Computed values

Q: What does transition-state theory with Eckart tunneling on PW6B95-D3(BJ)//ωB97X-D3(BJ) (ωB97X-V for some structures) give for the reaction of MoOF4 with SiH2Cl2 to form MoO(SiHCl2)F3 and HF in the gas phase (remark: not checked against measurements)?
A: The decadic logarithm of the reaction rate constant in cm³ per molecule per second at 100 °C in the high-pressure limit is -40.6, the decadic logarithm of the reaction rate constant in cm³ per molecule per second at 200 °C in the high-pressure limit is -35.1, the decadic logarithm of the reaction rate constant in cm³ per molecule per second at 300 °C in the high-pressure limit is -31.4 and the decadic logarithm of the reaction rate constant in cm³ per molecule per second at 400 °C in the high-pressure limit is -28.8.

Task: estimate the DFT-r2SCAN result for interstitial carbon (C_i) in AlTi2N [#194] (most stable site, C takes a site of N and pushes that atom out, C next to 6 Ti, host N displaced off the lattice sites).
Answer: ħω_min of the three C normal modes (frozen host) 68 meV, C vibrational energy ħω (middle of three modes, frozen host lattice) 81 meV and highest C vibrational frequency ħω in the rigid-lattice approximation 84 meV

Task: estimate the HSE06 on r2SCAN geometries result for interstitially incorporated La in amorphous Y2Si2O7 (mean over cells' lowest sites) (remark: not checked against measurements; a learned potential made the glass).
Answer: (+3/+1) transition level above the valence band 4.11 eV

Task: estimate the DFT-PBEsol result for a coherent, periodic multilayer of rock-salt-type MgO and ZnO with layers parallel to (110) (2 and 1 cation planes in turn, stress-free) (remark: not checked against measurements).
Answer: total energy referenced to 0.667 NaCl-type MgO plus 0.333 wurtzite-type ZnO 61.0 meV per formula unit

Task: estimate the DFT-PBEsol result for a single Cu adatom on monolayer WS2 under 1.5% of biaxial tension (remark: the same calculation in r2SCAN+rVV10 missed its lab check on metal adatoms).
Answer: energy change on adsorbing an isolated atom on the surface (negative if bound) -1.544 eV

Q: What does r2SCAN+rVV10 give for a C atom (in C9H17N2Zr; bonded to 3 H and N; one of 4 alike) of the adsorbed product of the step Ge-H* + ZrCp(NMe2)3 → Ge-Zr(C5H5)(NMe2)2* + HNMe2 on Ge(100)-(2×1):H with H–Ge–Ge–H dimers (coverage 0.78 per nm²) (remark: the product may have lower forms)?
A: The C–H bond length is 1.10 angstrom, the C–N bond length is 1.45 angstrom and the height h above the top non-H atom of the adsorbate-free slab is 3.5 angstrom.

Task: estimate the DFT-r2SCAN result for an O atom (bonded to 2 Ga and 1 Zn; 2.57 Å from the defect) at an O vacancy holding one H (charge +1; as H on metal; the missing O was bonded to 1 In and 2 Ga; nearest metals Ga at 1.6 Å, In at 2.5 Å, Ga at 2.8 Å, Ga at 2.8 Å and In at 3.2 Å) in amorphous indium gallium zinc oxide with an atomic ratio of In:Ga:Zn = 2:3:1 (remark: not checked against measurements; a learned potential made the glass; includes a lasting rearrangement of the glass; without the cell's charged background, about 0.2 eV higher per unit of positive charge; with the core hole its sign may differ).
Answer: O 1s XPS binding energy shift (initial-state approximation) referenced to the mean of all O sites in the defect-free film 0.51 eV and ΔEB(O 1s, initial state) with respect to the same site in the defect-free cell -0.21 eV

Task: estimate the r2SCAN on HSE06 geometries result for Ge on La's site next to N on O's site in hexagonal La2O3 [P-3m1] (charge +3, spin 1/2, on the O site with 4 La at a mean 2.39 Å, about C1 symmetry, nucleus: La with 7 O at 2.30 to 2.82 Å, 3.64 Å from the atom with the most spin) (remark: the isotropic part lacks core polarization).
Answer: A_iso(¹³⁹La) 10.3 MHz and anisotropic ¹³⁹La hyperfine coupling constant b (A∥ = a + 2b) 4.12 MHz

Task: estimate the LAK on r2SCAN geometries result for a Ga atom (bonded to 6 O; 3.81 Å from the defect) at an O vacancy holding one H (charge +1; as H on metal; the missing O was bonded to 2 In, 1 Ga and 1 Zn; nearest metals Ga at 1.8 Å, Zn at 2.1 Å, In at 2.2 Å, In at 2.5 Å and In at 3.4 Å) in amorphous indium gallium zinc oxide with an atomic ratio of In:Ga:Zn = 3:2:1 (remark: such values missed their lab check; a learned potential made the glass).
Answer: ⁷¹Ga quadrupolar coupling constant C_Q 16.7 MHz

Task: estimate the r2SCAN+rVV10 on rescaled rev-vdW-DF2 geometries result for substitutional Cu at a top-layer Si site of the Si/Ti-terminated TiSi(210) surface (axes b < c < a) (remark: the same calculation in rev-vdW-DF2 missed its lab check on pure metals).
Answer: substitution energy of Cu for Si relative to bulk Cu and bulk Si 2.26 eV and seg. energy (ref. like site at depth 5.0 Å, negative favors this site) 0.89 eV

Q: What does transition-state theory on r2SCAN+rVV10 give for the reaction Si-H + HBr → Si-Br + H2 of one molecule with one Si-H bond in hydrogenated a-Si containing 10 atomic percent hydrogen (represented by H12Si108) (at one 1.49 Å bond picked for a low transition state, with the attacked Si bonded to H at 1.49, Si at 2.37, Si at 2.42 and Si at 2.48 Å, and the leaving H to 1 Si) (remark: not checked against measurements; a learned potential made the glass; other bonds change too; may be several orders of magnitude too high; the highest of 3 saddles; a higher saddle may lie on the way; the gap nearly closes, so one determinant may be unreliable; no tunnelling or back reaction)?
A: The log10(k/s⁻¹) at 25 °C, with the molecule already next to the bond is 7.0.

Task: estimate the r2SCAN+rVV10 result for a surface O atom (bonded to Zn, and to Ta of the adsorbate; accepting an H bond from O; 0.6 Å above the adsorbate-free surface's top heavy atom) beside reacted TaCl5 (split into Cl4Ta (on O and Zn) and Cl (on Zn)) on hydroxyl-terminated wurtzite ZnO(0001) with bridging OH at a surface density of 5.6 nm⁻² (coverage 0.92 per nm²) (remark: the slab has an unscreened polarization field; other products may be lower).
Answer: O–Zn bond length 1.96 angstrom, O(surface)-Ta(adsorbate) bond distance 1.81 angstrom and hydrogen-bond distance to the H of the donor O–H group 1.80 angstrom

Q: What does rev-vdW-DF2 give for the loss of one F ligand from Al(N(CH3)2)F2* to form Al(N(CH3)2)F* and F* on NiAl(100) with Al termination (remark: this method puts whole depositions too far uphill)?
A: The surface reaction energy ΔE, each adsorbate in its own cell is 0.06 eV.

Q: What does vdW-DF2 give for the Mo(C6H6)2/RuO2(110) adsorption system with a bare substrate (coverage 0.85 per nm², intact) (remark: partly dissociated, with a bond stretched by over 18%; at best metastable, as a reacted form is lower in r2SCAN+rVV10)?
A: The shortest Mo_ads–Ru_surf bond distance is 2.56 angstrom.

Q: What does HSE06 on HSE06+D3(BJ) geometries give for an Al atom (bonded to 3 O at 1.68 to 1.92 Å and 1 F at 1.77 Å; bonded to the added F; 2.5 Å into the amorphous Al2O3 from the interface) at an O dangling bond (backed by two Al) with F in place of the O (charge 0; 2.0 Å into the amorphous Al2O3 from the interface) in a stack of amorphous Al2O3 on monolayer MoS2 (remark: one small model of the interface)?
A: The net charge on Al from ground-state IAO population analysis is 1.42 e.

Q: What does RPBE//rev-vdW-DF2 give for CH2CH2OH adsorbed on (111)-oriented rhodium after prior adsorption of 1.9 C₅H₅ groups per nm² (1.57 nm² cell) (remark: the same calculation in rev-vdW-DF2 missed its lab check on clean surfaces; the clean surface's cell may differ in width)?
A: The adsorption energy difference from the bare surface (positive if weaker) is 0.30 eV.